Simulation summary

Q: What does Stillinger-Weber (force field) give for Si (C2/m) ((010) plane strained biaxially by +1.2%)?
A: The strain energy per atom is 3.147 meV per atom and the average in-plane stress (tensile positive) is 1.957 GPa.

Q: What does PET-OMat-S (machine-learned potential) give for Ti3Co3Ge2Si (P-62m) (-2% uniaxial strain along [11-20])?
A: The strain energy per atom is 3.439 meV per atom and the longitudinal stress in uniaxial tension (+) or compression (−) is -4.181 GPa.